Simulation summary

1. LuNiC2 (space group Amm2), r2SCAN structure, axes a < b < c: r2SCAN + Boltzmann transport with a constant relaxation time (remark: this method missed its lab check on Hall coefficients for a constant mean free path; the lattice has imaginary phonons at 295 K in one or more functionals; a component's sign depends on the scattering that is assumed; so anisotropic that a polycrystal's value can lie far from the mean) ordinary weak-field Hall coefficient at 295 K (negative if electron-like) (field along a) 37.0 ×10⁻¹⁰ m³/C, ordinary weak-field Hall coefficient at 295 K (negative if electron-like) (field along b) 0.200 ×10⁻¹⁰ m³/C, ordinary weak-field Hall coefficient at 295 K (negative if electron-like) (field along c) 1.12 ×10⁻¹⁰ m³/C, ordinary weak-field Hall coefficient at 295 K (negative if electron-like) (averaged over directions) 12.8 ×10⁻¹⁰ m³/C
2. Al7 B1 N8 (space group Cm), Hf at the B position (Hf_B), ordered alloy, elemental reference states for all atomic chemical potentials: rev-vdW-DF2 with HSE06 band edges (remark: not converged with the cell's size; not checked against measurements) formation energy with Fermi level in mid gap -2.03 eV, most stable charge with Fermi level in mid gap 1 e
3. gas-phase reaction SiCl3OCH(CH3)2 → CH3CHCH2 + SiCl3OH: ωB97M(2)//PBE0-D3(BJ) (remark: not checked against measurements) reaction enthalpy at 298 K 71.8 kJ/mol
4. Br⁻ formation from gaseous PdBr2 by electron-induced ion-pair dissociation, leaving PdBr⁺: r2SCAN-D4//ωB97X-D3(BJ) (remark: not checked against measurements) thermochemical threshold energy at 0 K 7.99 eV
5. gas-phase reaction PH3 + H2O → PH2(OH) + H2: r2SCAN-D4//PBE0-D3(BJ) (remark: not checked against measurements) reaction enthalpy at 298 K 30.0 kJ/mol
6. gas-phase reaction Sc(Me-amd)Cp2 → ScCp2 + Me-amd, Me-amd: N,N'-dimethylacetamidinate: PBE0-D3(BJ) (remark: not checked against measurements) reaction enthalpy at 298 K 420.9 kJ/mol, reaction entropy at 298 K and 1 bar 209 J/(mol K)
7. clean Mo(110), reaction MoCl5 → MoCl4* + Cl* at a full inhibitor layer of pentanenitrile (bound by BuCN → C5H8N* + ½ H2; 2.6 per nm²), less one molecule per cell,, 10 Pa gas pressure, 1.54 nm² cell: transition-state theory on optB88-vdW//r2SCAN+rVV10 (remark: not checked against measurements; the product can fall back, so it assumes a further step that takes 1 s; with estimated vibrations) log10 of the net rate per site in s⁻¹, ignoring competing reactions (250 °C) 1.3, log10 of the net rate per site in s⁻¹, ignoring competing reactions (400 °C) 1.0, log10 of the net rate per site in s⁻¹, ignoring competing reactions (550 °C) 0.8
8. amorphous mixed oxide of indium, gallium and zinc in the atomic proportions 1:3:2, Ga atom (bonded to 4 O at 1.83 to 1.93 Å), non-defective cell, melt-quench realization 2: LAK on r2SCAN geometries (remark: such values missed their lab check; a learned potential made the glass) quadrupole coupling C_Q of ⁷¹Ga 17.2 MHz
9. gaseous BH2(CF3), name: (trifluoromethyl)borane: binary-encounter-Bethe (BEB) theory on Hartree-Fock orbitals with an ωB97M-V threshold (remark: not checked against measurements) total electron-impact ionization cross section at 200 eV 5.86 Å², total electron-impact ionization cross section at 500 eV 3.83 Å², total electron-impact ionization cross section at 1000 eV 2.43 Å²
10. amorphous In-Ga-Zn oxide (In:Ga:Zn = 10:1:1), random O atom, defect-free: r2SCAN with half a core hole (remark: such values missed their lab check; a learned potential made the glass) onset of the O K-edge absorption (where the cross-section reaches 0.25 Mb, with 1 eV broadening, calibrated to ZnO's measured peak, mean over 32 sites) 531.32 eV, onset of the O K-edge absorption (where the cross-section reaches 0.25 Mb, with 1 eV broadening, calibrated to ZnO's measured peak, lowest of 32 sites) 530.70 eV, onset of the O K-edge absorption (where the cross-section reaches 0.25 Mb, with 1 eV broadening, calibrated to ZnO's measured peak, highest of 32 sites) 532.14 eV, scatter (1σ) of the onset of the O K-edge absorption (over 32 sites) 0.40 eV, onset of the O K-edge absorption (where the cross-section reaches 0.25 Mb, with 1 eV broadening, calibrated to ZnO's measured peak, mean over the 3 sites where it's bonded to 2 In and 1 Ga) 531.51 eV, onset of the O K-edge absorption (where the cross-section reaches 0.25 Mb, with 1 eV broadening, calibrated to ZnO's measured peak, mean over the 9 sites where it's bonded to 3 In) 530.98 eV
11. amorphous SiO2 with a surface OH density of 4.1 nm⁻², etch step (*O)Si(OH)3 + HCOOH(g) → *OH + Si(OCHO)(OH)3(g) (HCOOH breaking the last Si-O back bond; once the site has reacted with 2 H2O), Si site with initial Si-O bond lengths of 1.61, 1.61, 1.63 and 1.65 Å, cleavage of the 1.63 Å bond, 1.45 nm² surface cell: HSE06-D3(BJ)//r2SCAN+rVV10 with a ωB97M-V cluster correction (remark: not checked against measurements; one patch of a glass that a learned potential made; one site of one small amorphous model; the surface is metastable, as it has a lower form) adsorption energy before reaction (negative if bound) -0.93 eV, reaction energy (from the separated reactants to the separated products) 0.83 eV, reaction energy (from the separated reactants to the adsorbed products, before desorption) -0.44 eV, desorption energy of the gaseous product 1.28 eV
12. (305)[010] symmetrical tilt grain boundary in C11b WSi2: DFT-PBEsol (remark: not checked against measurements; a lower structure may exist) work of separation 3.88 J/m²